Relaxed structures from a DFT study of interstitial La at the perfect 60° dislocation in Si (Fd-3m)

They can include metastable forms and reference structures, such as a clean host or a free molecule. Learned potentials proposed many of the starting structures, and made any amorphous part.

The defect in the dipole's cell (LaSi576, charge +1), relaxed in r2SCAN:
577
Lattice="18.2425 -18.9558 -1.0481 21.6862 18.9558 0.6063 0 0 15.3992" pbc="T T T"
Si 23.783 -0.416 -0.161
Si 17.627 -2.759 -0.053
Si 25.892 0.485 -0.078
Si 19.826 -16.196 0.007
Si 22.111 -15.399 0.022
Si 15.478 -3.596 0.011
Si 22.104 -3.56 -0.017
Si 24.314 -2.744 0.017
Si 15.479 -15.425 0.059
Si 15.634 -13.076 0.129
Si 22.273 -13.032 0.073
Si 24.548 -12.272 0.117
Si 17.841 -12.245 0.086
Si 17.889 -9.887 0.106
Si 24.593 -9.879 0.118
Si 20.1 -9.083 0.086
Si 13.5 -6.832 0.143
Si 20.048 -6.72 0.058
Si 26.846 -6.667 0.149
Si 15.641 -5.949 0.089
Si 22.26 -5.925 0.064
Si 11.301 -3.18 0.143
Si 13.538 -9.15 0.171
Si 26.851 -9.086 0.182
Si 29.104 -5.802 0.234
Si 29.127 -3.364 0.192
Si 11.338 -9.881 0.334
Si 10.896 -0.932 0.332
Si 31.553 -2.652 0.368
Si 32.235 -0.346 0.439
Si 9.129 -6.144 0.476
Si 38.811 -0.421 0.513
Si 34.507 0.405 0.518
Si 6.915 -6.786 0.594
Si 9.146 -3.858 0.585
Si 34.944 2.739 0.72
Si 4.997 -2.744 0.751
Si 30.782 3.837 0.887
Si 33.018 6.768 0.871
Si 5.44 -0.409 0.966
Si 7.714 0.31 1.038
Si 1.157 0.417 0.971
Si 30.803 6.125 0.983
Si 8.402 2.62 1.135
Si 28.596 9.863 1.125
Si 29.037 0.897 1.26
Si 28.628 3.153 1.316
Si 10.842 3.287 1.345
Si 10.841 5.74 1.303
Si 26.438 6.799 1.295
Si 13.091 9.051 1.33
Si 26.4 9.123 1.281
Si 24.306 13.072 1.339
Si 24.438 3.594 1.447
Si 17.673 5.915 1.429
Si 24.286 5.945 1.369
Si 13.094 6.628 1.366
Si 19.883 6.715 1.42
Si 19.836 9.078 1.393
Si 15.345 9.859 1.375
Si 22.044 9.889 1.359
Si 22.098 12.246 1.385
Si 15.398 12.254 1.378
Si 17.671 13.021 1.412
Si 24.464 15.423 1.412
Si 15.62 2.725 1.498
Si 22.294 2.751 1.529
Si 17.826 3.55 1.512
Si 17.855 15.387 1.472
Si 20.134 16.193 1.474
Si 13.978 -0.457 1.678
Si 20.522 -0.414 1.738
Si 16.116 0.39 1.668
Si 27.164 -0.327 1.794
Si 22.692 0.409 1.752
Si 18.757 -15.395 1.941
Si 18.754 -3.567 1.889
Si 14.377 -2.807 1.93
Si 20.938 -2.759 1.884
Si 16.52 -16.233 1.962
Si 18.927 -13.035 2
Si 21.167 -12.236 1.998
Si 21.218 -9.869 2.01
Si 16.795 -9.095 2.037
Si 23.457 -9.082 2.032
Si 16.737 -6.742 2.015
Si 23.419 -6.703 1.999
Si 18.922 -5.927 1.974
Si 25.656 -5.895 2.045
Si 12.366 -3.907 2.047
Si 25.546 -3.512 1.966
Si 27.793 -2.635 2.029
Si 14.575 -12.258 2.062
Si 14.611 -9.922 2.092
Si 27.976 -9.93 2.125
Si 12.437 -6.189 2.121
Si 30.239 -6.649 2.17
Si 10.236 -9.162 2.297
Si 32.524 -5.892 2.253
Si 32.657 -3.506 2.296
Si 31.2 0.704 2.273
Si 10.231 -6.862 2.362
Si 35 -2.763 2.351
Si 35.509 -0.432 2.434
Si 37.777 0.386 2.45
Si 5.869 -5.963 2.542
Si 8.13 -2.951 2.545
Si 5.944 -3.636 2.643
Si 31.754 2.938 2.75
Si 33.957 3.619 2.664
Si 10.85 -0.898 2.777
Si 34.055 5.949 2.767
Si 2.199 -0.393 2.896
Si 4.486 0.408 2.935
Si 8.572 -0.669 2.958
Si 4.956 2.745 2.994
Si 29.71 6.829 2.958
Si 29.697 9.132 3.023
Si 7.302 3.465 3.062
Si 7.42 5.855 3.099
Si 27.541 6.058 3.215
Si 9.709 6.593 3.206
Si 11.968 9.882 3.242
Si 25.311 9.932 3.202
Si 25.35 12.26 3.245
Si 12.149 2.623 3.326
Si 27.625 3.735 3.339
Si 14.285 5.874 3.312
Si 21.001 5.925 3.349
Si 16.517 6.693 3.342
Si 23.18 6.747 3.289
Si 16.483 9.073 3.309
Si 23.132 9.097 3.275
Si 18.72 9.864 3.318
Si 18.778 12.231 3.333
Si 21.016 13.038 3.321
Si 25.541 2.802 3.387
Si 14.394 3.492 3.387
Si 21.165 3.566 3.435
Si 21.201 15.395 3.387
Si 23.443 16.227 3.366
Si 12.692 0.305 3.507
Si 18.985 2.752 3.458
Si 17.218 -0.422 3.639
Si 19.379 0.406 3.634
Si 23.906 -0.395 3.694
Si 26.066 0.492 3.698
Si 22.107 -3.555 3.829
Si 17.634 -2.764 3.803
Si 19.824 -16.192 3.855
Si 15.469 -15.427 3.896
Si 22.106 -15.391 3.87
Si 22.272 -13.026 3.921
Si 17.841 -12.248 3.934
Si 20.101 -9.083 3.934
Si 20.049 -6.718 3.904
Si 15.641 -5.954 3.944
Si 22.263 -5.922 3.909
Si 15.488 -3.6 3.856
Si 11.225 -2.998 3.857
Si 24.323 -2.741 3.856
Si 15.63 -13.073 3.967
Si 24.546 -12.266 3.964
Si 17.888 -9.887 3.955
Si 24.593 -9.875 3.965
Si 26.85 -9.082 4.029
Si 13.513 -6.87 4.049
Si 26.841 -6.659 3.99
Si 29.083 -3.327 4.01
Si 13.544 -9.18 4.05
Si 29.093 -5.775 4.057
Si 11.337 -9.901 4.19
Si 31.511 -2.65 4.196
Si 32.09 -0.32 4.2
Si 9.14 -6.095 4.314
Si 34.423 0.409 4.325
Si 6.926 -6.753 4.437
Si 9.14 -3.797 4.41
Si 38.815 -0.427 4.359
Si 5.024 -2.745 4.617
Si 34.928 2.737 4.553
Si 33.013 6.746 4.727
Si 1.141 0.423 4.813
Si 30.797 3.789 4.752
Si 30.799 6.089 4.845
Si 5.542 -0.421 4.857
Si 7.885 0.289 4.976
Si 8.435 2.626 4.996
Si 28.6 9.894 4.971
Si 26.417 6.867 5.105
Si 26.393 9.177 5.11
Si 10.857 3.295 5.205
Si 10.847 5.744 5.158
Si 24.281 5.972 5.207
Si 13.098 6.628 5.221
Si 13.093 9.049 5.182
Si 19.835 9.08 5.242
Si 15.346 9.856 5.229
Si 22.043 9.895 5.206
Si 15.399 12.247 5.229
Si 22.1 12.252 5.235
Si 24.312 13.069 5.195
Si 15.608 2.725 5.345
Si 28.706 2.995 5.287
Si 24.425 3.623 5.283
Si 17.669 5.912 5.279
Si 19.879 6.716 5.27
Si 17.671 13.016 5.262
Si 17.846 15.381 5.314
Si 24.482 15.423 5.273
Si 20.126 16.19 5.32
Si 22.289 2.765 5.373
Si 17.82 3.545 5.362
Si 13.845 -0.502 5.503
Si 16.011 0.379 5.506
Si 20.546 -0.408 5.569
Si 22.706 0.424 5.559
Si 18.759 -3.568 5.741
Si 20.94 -2.754 5.729
Si 27.227 -0.327 5.677
Si 16.512 -16.228 5.805
Si 18.754 -15.397 5.791
Si 21.166 -12.237 5.85
Si 23.415 -6.705 5.849
Si 18.931 -5.926 5.825
Si 12.295 -3.736 5.811
Si 25.534 -3.512 5.816
Si 14.382 -2.809 5.769
Si 18.925 -13.037 5.85
Si 14.594 -12.271 5.917
Si 21.216 -9.869 5.861
Si 16.801 -9.092 5.888
Si 23.456 -9.084 5.882
Si 16.747 -6.737 5.865
Si 12.389 -6.061 5.938
Si 25.65 -5.894 5.891
Si 27.778 -2.643 5.884
Si 14.629 -9.946 5.952
Si 27.975 -9.921 5.973
Si 30.232 -6.62 6.004
Si 10.241 -9.141 6.138
Si 32.522 -5.878 6.095
Si 32.649 -3.488 6.125
Si 10.224 -6.839 6.202
Si 34.996 -2.757 6.19
Si 35.486 -0.423 6.239
Si 31.374 0.662 6.19
Si 37.767 0.39 6.281
Si 29.089 0.881 6.334
Si 5.886 -5.954 6.399
Si 8.192 -2.949 6.419
Si 5.989 -3.625 6.509
Si 34.002 3.629 6.522
Si 31.815 2.941 6.613
Si 34.072 5.955 6.621
Si 2.174 -0.391 6.724
Si 4.444 0.42 6.745
Si 4.953 2.751 6.835
Si 29.705 6.856 6.794
Si 8.775 -0.725 6.917
Si 7.301 3.48 6.903
Si 7.418 5.867 6.943
Si 29.701 9.156 6.864
Si 27.498 6.188 7.031
Si 27.564 3.905 7.099
Si 9.709 6.602 7.054
Si 23.18 6.766 7.132
Si 23.133 9.111 7.121
Si 11.964 9.9 7.085
Si 25.32 9.928 7.064
Si 25.363 12.261 7.102
Si 12.152 2.592 7.185
Si 25.526 2.855 7.211
Si 14.392 3.481 7.242
Si 14.283 5.865 7.164
Si 21.005 5.93 7.197
Si 16.515 6.687 7.194
Si 16.483 9.066 7.159
Si 18.719 9.861 7.169
Si 18.776 12.228 7.182
Si 21.013 13.034 7.171
Si 21.192 15.392 7.231
Si 23.428 16.228 7.207
Si 18.988 2.755 7.306
Si 21.167 3.571 7.285
Si 12.756 0.279 7.431
Si 17.224 -0.415 7.455
Si 23.811 -0.395 7.532
Si 19.399 0.41 7.465
Si 25.923 0.516 7.457
Si 17.631 -2.757 7.648
Si 19.825 -16.196 7.706
Si 22.111 -15.399 7.721
Si 15.481 -3.594 7.712
Si 22.097 -3.552 7.677
Si 24.305 -2.734 7.697
Si 15.489 -15.425 7.757
Si 15.638 -13.074 7.828
Si 22.274 -13.03 7.772
Si 24.548 -12.269 7.816
Si 17.844 -12.244 7.786
Si 17.891 -9.885 7.807
Si 24.593 -9.874 7.817
Si 20.102 -9.08 7.785
Si 13.501 -6.831 7.844
Si 20.05 -6.716 7.757
Si 26.841 -6.65 7.839
Si 15.643 -5.947 7.789
Si 22.261 -5.918 7.76
Si 11.303 -3.178 7.843
Si 13.539 -9.149 7.87
Si 26.851 -9.076 7.879
Si 29.094 -5.764 7.907
Si 29.087 -3.305 7.863
Si 11.338 -9.88 8.034
Si 10.896 -0.93 8.033
Si 31.542 -2.648 8.055
Si 32.262 -0.35 8.079
Si 9.131 -6.14 8.177
Si 38.804 -0.422 8.208
Si 34.528 0.403 8.2
Si 6.916 -6.779 8.296
Si 9.148 -3.855 8.286
Si 34.956 2.74 8.412
Si 4.997 -2.744 8.451
Si 30.782 3.841 8.566
Si 33.02 6.768 8.568
Si 5.439 -0.409 8.666
Si 7.714 0.311 8.738
Si 1.154 0.416 8.671
Si 30.801 6.13 8.682
Si 29.016 0.936 8.758
Si 8.402 2.62 8.835
Si 28.596 9.872 8.827
Si 28.616 3.178 9.014
Si 10.842 3.288 9.046
Si 10.841 5.741 9.002
Si 26.42 6.845 8.997
Si 13.091 9.054 9.023
Si 26.391 9.158 8.982
Si 24.306 13.073 9.04
Si 24.417 3.653 9.117
Si 17.674 5.916 9.129
Si 24.27 5.988 9.052
Si 13.094 6.629 9.065
Si 19.883 6.718 9.119
Si 19.836 9.08 9.092
Si 15.346 9.857 9.075
Si 22.044 9.892 9.06
Si 22.098 12.248 9.085
Si 15.399 12.251 9.071
Si 17.672 13.02 9.11
Si 24.464 15.423 9.112
Si 15.622 2.725 9.198
Si 22.294 2.767 9.22
Si 17.827 3.551 9.212
Si 17.848 15.388 9.156
Si 20.13 16.192 9.169
Si 13.978 -0.457 9.379
Si 20.55 -0.399 9.439
Si 27.085 -0.293 9.382
Si 16.117 0.39 9.371
Si 22.727 0.431 9.451
Si 18.761 -15.393 9.642
Si 18.763 -3.559 9.591
Si 14.379 -2.807 9.631
Si 20.947 -2.747 9.585
Si 16.524 -16.229 9.663
Si 18.93 -13.032 9.7
Si 21.169 -12.233 9.698
Si 21.22 -9.865 9.71
Si 16.798 -9.091 9.737
Si 23.458 -9.077 9.731
Si 16.742 -6.738 9.715
Si 23.418 -6.695 9.698
Si 18.927 -5.92 9.675
Si 25.654 -5.883 9.74
Si 12.367 -3.907 9.748
Si 25.496 -3.498 9.66
Si 27.715 -2.611 9.69
Si 14.581 -12.253 9.761
Si 14.613 -9.918 9.792
Si 27.975 -9.924 9.821
Si 30.241 -6.63 9.843
Si 12.437 -6.189 9.821
Si 32.53 -5.892 9.948
Si 31.293 0.764 9.88
Si 10.235 -9.162 9.997
Si 32.673 -3.507 9.969
Si 35.01 -2.764 10.044
Si 10.231 -6.862 10.062
Si 35.511 -0.432 10.126
Si 5.868 -5.961 10.244
Si 8.13 -2.95 10.245
Si 37.781 0.389 10.151
Si 5.943 -3.635 10.344
Si 31.764 2.982 10.447
Si 33.976 3.631 10.354
Si 10.849 -0.899 10.478
Si 34.059 5.958 10.465
Si 2.197 -0.394 10.595
Si 4.484 0.408 10.635
Si 8.572 -0.668 10.659
Si 4.955 2.745 10.694
Si 29.705 6.83 10.655
Si 29.697 9.133 10.723
Si 7.301 3.466 10.762
Si 7.42 5.857 10.797
Si 27.529 6.079 10.899
Si 9.709 6.596 10.904
Si 11.967 9.892 10.932
Si 25.308 9.94 10.912
Si 12.149 2.623 11.025
Si 25.499 2.858 11.032
Si 27.593 3.761 11.022
Si 14.286 5.875 11.01
Si 21 5.928 11.048
Si 16.519 6.692 11.042
Si 23.178 6.751 10.993
Si 16.484 9.072 11.009
Si 23.131 9.1 10.978
Si 18.721 9.863 11.019
Si 18.779 12.231 11.032
Si 25.347 12.265 10.95
Si 21.018 13.035 11.024
Si 14.396 3.493 11.087
Si 21.167 3.571 11.133
Si 21.198 15.394 11.085
Si 23.441 16.225 11.066
Si 12.692 0.305 11.207
Si 18.988 2.754 11.157
Si 17.226 -0.421 11.337
Si 19.389 0.409 11.331
Si 23.95 -0.369 11.394
Si 26.09 0.595 11.404
Si 22.118 -3.538 11.536
Si 17.637 -2.764 11.504
Si 19.824 -16.192 11.557
Si 15.48 -15.417 11.598
Si 22.107 -15.391 11.57
Si 22.272 -13.026 11.621
Si 17.845 -12.242 11.634
Si 20.105 -9.076 11.634
Si 20.056 -6.709 11.605
Si 15.64 -5.957 11.644
Si 22.271 -5.909 11.612
Si 15.49 -3.602 11.556
Si 11.224 -2.999 11.557
Si 24.337 -2.72 11.576
La 29.115 -0.465 11.585
Si 15.634 -13.065 11.668
Si 24.545 -12.267 11.663
Si 17.892 -9.882 11.655
Si 24.59 -9.875 11.665
Si 26.848 -9.086 11.729
Si 13.51 -6.876 11.748
Si 26.825 -6.662 11.69
Si 13.536 -9.188 11.75
Si 29.095 -5.831 11.76
Si 29.096 -3.415 11.762
Si 11.328 -9.916 11.889
Si 31.586 -2.686 11.906
Si 32.169 -0.291 11.893
Si 9.138 -6.097 12.014
Si 34.487 0.436 12.046
Si 6.925 -6.756 12.137
Si 9.139 -3.799 12.11
Si 38.814 -0.426 12.063
Si 5.021 -2.745 12.317
Si 34.934 2.765 12.259
Si 32.996 6.728 12.426
Si 1.141 0.423 12.513
Si 30.747 3.749 12.451
Si 30.779 6.058 12.54
Si 5.541 -0.421 12.557
Si 7.884 0.29 12.676
Si 8.435 2.626 12.695
Si 28.598 9.891 12.671
Si 26.418 6.857 12.807
Si 26.393 9.169 12.814
Si 28.659 2.884 12.925
Si 10.857 3.296 12.904
Si 10.848 5.745 12.856
Si 24.283 5.961 12.908
Si 13.098 6.631 12.916
Si 13.092 9.055 12.876
Si 19.836 9.077 12.945
Si 15.347 9.857 12.927
Si 22.046 9.888 12.914
Si 15.402 12.249 12.928
Si 22.1 12.246 12.939
Si 24.312 13.068 12.901
Si 15.61 2.725 13.045
Si 24.425 3.614 12.98
Si 17.671 5.911 12.98
Si 19.882 6.713 12.973
Si 17.673 13.016 12.962
Si 17.849 15.381 13.014
Si 24.479 15.422 12.976
Si 20.128 16.19 13.019
Si 22.288 2.764 13.069
Si 17.823 3.544 13.062
Si 13.845 -0.503 13.2
Si 16.011 0.378 13.203
Si 20.558 -0.407 13.264
Si 22.722 0.427 13.258
Si 18.763 -3.567 13.443
Si 20.945 -2.754 13.436
Si 16.514 -16.223 13.51
Si 18.756 -15.394 13.492
Si 21.168 -12.236 13.549
Si 18.931 -5.926 13.525
Si 12.293 -3.74 13.51
Si 25.535 -3.518 13.525
Si 14.38 -2.812 13.467
Si 27.084 -0.397 13.535
Si 18.927 -13.034 13.551
Si 14.585 -12.278 13.618
Si 21.217 -9.867 13.561
Si 16.798 -9.094 13.587
Si 23.457 -9.083 13.583
Si 16.747 -6.739 13.565
Si 23.417 -6.702 13.551
Si 12.386 -6.066 13.637
Si 25.656 -5.9 13.605
Si 14.624 -9.951 13.652
Si 27.976 -9.923 13.674
Si 30.241 -6.632 13.723
Si 27.798 -2.684 13.674
Si 10.235 -9.151 13.837
Si 32.528 -5.876 13.794
Si 10.22 -6.847 13.9
Si 32.688 -3.482 13.857
Si 35.023 -2.753 13.902
Si 31.335 0.64 13.931
Si 35.497 -0.42 13.972
Si 37.776 0.396 13.989
Si 5.885 -5.957 14.099
Si 8.191 -2.95 14.118
Si 5.987 -3.627 14.208
Si 33.976 3.617 14.228
Si 29.02 0.854 14.259
Si 31.777 2.933 14.318
Si 34.06 5.946 14.321
Si 2.175 -0.39 14.425
Si 4.444 0.42 14.444
Si 4.954 2.751 14.535
Si 29.7 6.836 14.494
Si 8.774 -0.726 14.615
Si 7.301 3.48 14.602
Si 7.418 5.866 14.643
Si 29.697 9.14 14.561
Si 27.504 6.129 14.716
Si 27.571 3.832 14.779
Si 9.709 6.601 14.753
Si 23.19 6.741 14.845
Si 23.139 9.093 14.829
Si 11.968 9.891 14.786
Si 25.325 9.914 14.77
Si 25.365 12.251 14.805
Si 12.152 2.592 14.884
Si 25.522 2.815 14.911
Si 14.392 3.482 14.94
Si 14.282 5.867 14.862
Si 21.008 5.923 14.901
Si 16.515 6.687 14.893
Si 16.482 9.067 14.859
Si 18.718 9.86 14.869
Si 18.776 12.227 14.884
Si 21.013 13.033 14.872
Si 21.19 15.391 14.933
Si 23.426 16.229 14.908
Si 18.99 2.751 15.007
Si 21.171 3.563 14.988
Si 12.755 0.279 15.128
Si 17.222 -0.417 15.15
Si 19.398 0.405 15.158
